Task: estimate the PBEsol on HSE06 geometries result for Fe on Ga's site next to interstitial Be in wurtzite GaN [P63mc] (charge +2, spin 5/2, about Cs symmetry, nucleus: Ga with 4 N at 1.94 to 1.96 Å, 3.19 Å from the atom with the most spin, mean of 2 alike).
Answer: quadrupole coupling eQVzz/h of ⁶⁹Ga 5.63 MHz and net spin on the atom (in its Voronoi cell) 0.014 electrons